First-principles data

Crystal	Space group	System	Theory	Remark	net magnetic moment μ [μB per atom]
CrCdO6I (11-20) surface	P312, no. 149	5.1-Å-thick slab	r2SCAN+rVV10	not the ground state	0.11